Calculated properties

1. 4H-SiC in P63mc, Pt on C's site, 4H polytype, quasi-cubic (k) C site, charge +2: r2SCAN + T-matrix (remark: not checked against measurements; the defect's scattering is probably a little low; a weak resonance can come from the cell's size) resonance frequency for phonon scattering 1.8 THz